Compound  Symmetry  System  Theory  Remark  Result
La2Ir4AlSn3  P-4m2  neutral Al-on-Sn antisite (4-fold site), 30-atom cell, from the pure elements  HSE06  doubtful: it includes the strain energy of another functional's geometry  formation energy -0.7 eV
ordered In₀.₂Al₀.₈As₀.₆Sb₀.₄  Cm, no. 8  neutral As-on-Al antisite defect (As_{Al}) (next to 2 As and 2 Sb), 30-atom host supercell  HSE06  -  calculated widest gap near the Fermi level 0.920 eV; calculated gap between filled and empty levels 0.920 eV